r2SCAN + SOC run on Ba1 Cs2 F6 Zn1 (Fm-3m) finished: SOC-induced valence-band spin splitting = 0.00 meV, k-linear spin-splitting coefficient of the valence band = 0.00 eV Å, conduction-band spin splitting = 0.00 meV, conduction band spin splitting parameter αc = 0.00 eV Å
r2SCAN + SOC run on K1 O12 P3 Sn2 (R-3c) finished: SOC-induced valence-band spin splitting = 0.00 meV, k-linear spin-splitting coefficient of the valence band = 0.00 eV Å, conduction-band spin splitting = 0.00 meV, conduction band spin splitting parameter αc = 0.00 eV Å
r2SCAN + SOC run on indium tantalate (I41md) finished: SOC-induced valence-band spin splitting = 0.00 meV, conduction-band spin splitting = 5 meV, conduction band spin splitting parameter αc = 0.14 eV Å
r2SCAN + SOC run on K2MgTe2 (Ibam) finished: SOC-induced valence-band spin splitting = 0.00 meV, k-linear spin-splitting coefficient of the valence band = 0.00 eV Å, conduction-band spin splitting = 0.00 meV, conduction band spin splitting parameter αc = 0.00 eV Å